Computed values

formula; space group; theory; result
Na3Ba2NpSe6; C2/m; r2SCAN+rVV10; magnitude of ms(Np) with SOC 2.43 μB
NiPt6Sn; P4/mmm; r²SCAN; magnitude of ms(Ni) with SOC 1.27 μB
MnPd14Sn; P4/mmm; r²SCAN; "magnitude of ms(Mn) with SOC 4.24 μB; net μ_spin (SOC) 6.18 μB per formula unit"
Ti4VAu3; P4/mmm; r²SCAN; "magnitude of ms(V) with SOC 1.06 μB; net μ_spin (SOC) 0.83 μB per formula unit"
Ce2BiI2; R-3m; r2SCAN+rVV10; magnitude of ms(Ce) with SOC 1.13 μB
CrHf2S4; C2/m; r²SCAN; magnitude of ms(Cr) with SOC 3.43 μB
EuCu9Sn4; I4/mcm; r²SCAN; "magnitude of ms(Eu) with SOC 6.84 μB; net μ_spin (SOC) 6.93 μB per formula unit"
Ag2CuPt2O6; C2/m; r²SCAN; magnitude of ms(Cu) with SOC 0.67 μB
HfMn2Pd8; C2/m; r²SCAN; magnitude of ms(Mn) with SOC 4.15 μB
KAg2PuCl6; R-3; r2SCAN+rVV10; "magnitude of ms(Pu) with SOC 4.54 μB; net μ_spin (SOC) 4.85 μB per formula unit"
Hf3Mn2Ir; P4/mmm; r²SCAN; "magnitude of ms(Hf) with SOC 0.11 μB; magnitude of ms(Mn) with SOC 0.65 μB; net μ_spin (SOC) 0.68 μB per formula unit"
WP5O15; P21/m; r2SCAN+U+rVV10; magnitude of ms(W) with SOC 0.42 μB
Hf2ZrFeIr2Al3; Cm; r²SCAN; magnitude of ms(Fe) with SOC 1.89 μB
CsHgAl2Cl8; R-3; r2SCAN+rVV10; "magnitude of ms(Hg) with SOC 0.42 μB; net μ_spin (SOC) 1.00 μB per formula unit"
BaCrPu2N4; Cmcm; r²SCAN; "magnitude of ms(Cr) with SOC 1.98 μB; magnitude of ms(Pu) with SOC 3.89 μB; magnitude of ms(N) with SOC 0.19 μB; net μ_spin (SOC) 11.65 μB per formula unit"
VFePt14; P4/mmm; r²SCAN; "magnitude of ms(V) with SOC 1.05 μB; magnitude of ms(Fe) with SOC 3.54 μB; net μ_spin (SOC) 6.27 μB per formula unit"
TlRhVCl6; P312; r2SCAN+U+rVV10; "magnitude of ms(V) with SOC 2.43 μB; net μ_spin (SOC) 3.00 μB per formula unit"
BiAlIrO6; P-31c; r²SCAN; "magnitude of ms(Ir) with SOC 0.90 μB; magnitude of ms(O) with SOC 0.13 μB"
Ba2UNpO6; C2/m; r2SCAN+U; "magnitude of ms(U) with SOC 1.56 μB; magnitude of ms(Np) with SOC 2.48 μB"
Cs3Bi2PuTe6; C2/m; r2SCAN+rVV10; "magnitude of ms(Pu) with SOC 4.80 μB; net μ_spin (SOC) 4.86 μB per formula unit"
NaPuO4; P21/c; r²SCAN; magnitude of ms(Pu) with SOC 0.88 μB
RbNpTaO6; Imma; r²SCAN; magnitude of ms(Np) with SOC 0.94 μB
PaTi4S8; R-3m; r²SCAN; "magnitude of ms(Pa) with SOC 0.21 μB; magnitude of ms(Ti) with SOC 0.39 μB; net μ_spin (SOC) 1.28 μB per formula unit"
AcMnIO6; P312; r²SCAN; magnitude of ms(Mn) with SOC 4.17 μB